formula & space group & system & theory & remark & result \\
\hline
CrPd$_2$Au$_6$ & C2/m, no. 12 & - & PBEsol+DMFT & not the ground state & largest screened d-shell local moment in the paramagnetic phase 4.439 μB; highest instantaneous on-site magnetic moment of the d electrons 4.508 μB \\
Rh$_4$CuZnGa$_2$ & P4/mmm, no. 123 & point defect Pt$_\text{Cu}$, sublattice concentration 1/4 & r2SCAN & - & ΔE$_{sub}$ 0.7 eV \\
PdNi4 & C2/m & - & MEAM (force field) & - & compression modulus 187 GPa \\
HfTiSSe$_3$ & C2/m, no. 12 & freestanding sheet, thickness of 2 layers & rev-vdW-DF2 & - & density of states within about 0.2 eV of the Fermi energy 0.118 states/eV per atom \\
GaGeSb & P-3m1, no. 164 & point defect v$_\text{Sb}^{0}$, 24-atom simulation cell & PBEsol & - & average outward breathing displacement of the defect's nearest neighbours -0.172 Å; maximum host-atom displacement 0.605 Å \\
Ti$_2$Ge(10-10) slab & P-62m, no. 189 & 6.0 Å thin film & r²SCAN+SOC & doubtful: it includes the strain energy of another functional's geometry & surface energy σ 2.3 J/m² \\
Ir$_3$S$_2$Te$_4$ & C2/m, no. 12 & - & SevenNet-l3i5 (machine-learned potential) & - & elastic Debye temperature θ$_D$ 184.7 K \\
MoBr$_4$ & C2/m, no. 12 & - & rVV10 & - & volume per atom 28 Å^3/atom \\
Sr2FeAuO6 & R-3 & (11-20) surface, 11.2 Å film & r2SCAN & not the ground state; doubtful & work function 6.1 eV \\
Pd$_3$Au$_3$Ga$_2$ & P-62m, no. 189 & - & HSE06 & doubtful: it includes the strain energy of another functional's geometry & enthalpy of formation -0.5 eV per atom \\
HfZr$_3$C$_2$S$_2$ & P3m1, no. 156 & - & r2SCAN & - & density of states within about 0.4 eV of the Fermi energy 0.220 states/eV per atom \\
Nb$_2$AsP & Pc, no. 7 & - & HSE06 & doubtful & calculated electronic gap between occupied and empty levels 0.312 eV \\